SiGe in C2/c, (001) surface, 7.2 Å film, hydrogen-capped
functional: PET-OMAD-S (machine-learned potential)
excess energy per unit surface area vs. the bulk and free H<sub>2</sub> molecules: 0.243 J/m^2

Pt<sub>3</sub>GeSi in Cmcm, No. 63, Sn<sub>Ge</sub>, 1 in every 6 substituted
functional: PBEsol
electronic density of states near the Fermi level (within about 0.4 eV): 0.316 states/eV per atom

Mo<sub>2</sub>AsP in Pmn2<sub>1</sub>, No. 31
functional: PBE
bulk modulus K: 183 GPa

B2 TiZn
functional: PBE
cell parameter a: 3.145 angstrom
expt.: a = 3.146 Å (B2 (CsCl type))